Simulation summary

When vanadium (V, which isn't a vacancy) on Si's site next to interstitial H in 4H-SiC (P63mc) (4H polytype, charge -1, nearly C3v symmetry) is calculated with PBEsol at r²SCAN's lattice, the d(H–V) at the defect is 1.680 angstrom.